First-principles data

crystal, space group, case, functional, remark, result
BaThP2O8, "C2/c, no. 15", "Sn(P) defect, substituted fraction x = 1/8", GGA-PBEsol, -, total magnetic moment per cell 1 μ_B; maximum site-projected spin moment 0.536 μ_B
Zn2Cr3GaSe8, R-3m, "neutral Ga interstitial, 28-atom cell", LDA, "not the ground state; doubtful: the moment doesn't fit the electron count, so bands are partly filled on this k-mesh", calculated gap between the highest occupied and lowest unoccupied levels 0.000 eV